Calculated properties

Au3Ga/amorphous HfO2 interface / r2SCAN (remark: a learned potential made the glass) / Φm,vac (separated metal slab) 4.66 eV / unrelaxed W_sep 1.03 J m⁻²
Tl(0001)/fluorite-type CaF2(110) stack / r²SCAN+rVV10 / interfacial separation 2.95 Å